DFT results

We ran HSE06+D3 on P2 Se1 Te2 (space group R-3m) and found that its volume is 23.6 Å3/atom.